[r2SCAN meta-GGA] ThRu3Si2 (space group P6/mmm): formation enthalpy = -0.77 eV atom⁻¹
[r2SCAN+rVV10] Rb2SrPb2S4 (space group C2/m): formation enthalpy = -1.26 eV atom⁻¹
[r2SCAN meta-GGA] Ba2Pd2Au (space group C2/m): formation enthalpy = -0.64 eV atom⁻¹
[r2SCAN meta-GGA] Cu4Mg2V6O21 (space group P1): formation enthalpy = -2.18 eV atom⁻¹
[r2SCAN meta-GGA] LaCu3Al2 (space group Cmcm): formation enthalpy = -0.38 eV atom⁻¹
[r2SCAN meta-GGA] Sr2ScPuO6 (space group P2_1/c): formation enthalpy = -3.38 eV atom⁻¹
[r2SCAN meta-GGA] NaLiCeF6 (space group P-31c): formation enthalpy = -3.55 eV atom⁻¹
[r2SCAN+rVV10] NaAg2TaS4 (space group I-42m): formation enthalpy = -0.79 eV atom⁻¹
[r2SCAN+U+rVV10] TlCrGeCl6 (space group P312): formation enthalpy = -1.14 eV atom⁻¹
[r2SCAN meta-GGA] La2CoRu3Ga4 (space group P-4m2): formation enthalpy = -0.44 eV atom⁻¹
[r2SCAN meta-GGA] Cu8In3Sn (space group P3m1): formation enthalpy = 0.02 eV atom⁻¹
[r2SCAN+rVV10] KTl2TbBr6 (space group R3): formation enthalpy = -1.62 eV atom⁻¹
[r2SCAN+rVV10] C32H26O6 (space group P-1): formation enthalpy = -0.16 eV atom⁻¹
[r2SCAN meta-GGA] CaLaIn6 (space group P4/mmm): formation enthalpy = -0.49 eV atom⁻¹
[r2SCAN meta-GGA] CuNi2S4 (space group Cmmm): formation enthalpy = -0.41 eV atom⁻¹
[r2SCAN+rVV10] Rb3Ce2AcS6 (space group C2/m): formation enthalpy = -2.14 eV atom⁻¹